First-principles data

compound & case & functional & monoclinic angle [degrees] & volume per cation site [Å³] \\
\hline
P21/c Hf$_{0.5}$Zr$_{0.5}$O$_2$ with 18.8% of the cations replaced by Cr, charge-balanced by O vacancies at 4.69% site concentration & 0 GPa, Hf$_{13}$Zr$_{13}$Cr$_6$O$_{61}$ quasirandom supercell, single configuration & r2SCAN+rVV10 & 98.8 & 33.80 \\
m-phase HfO$_2$ (P21/c) containing lanthanum at 3.12% and vanadium at 3.12% of all cations & 0 GPa, Hf$_{30}$LaVO$_{64}$ quasirandom supercell, single configuration & r2SCAN+rVV10 & 99.0 & 34.39 \\